Calculated properties

| formula | symmetry | method | net magnetic moment [μB/atom] |
|---|---|---|---|
| Co3ZnSn2 | P6/mmm | r2SCAN meta-GGA | 0.7 |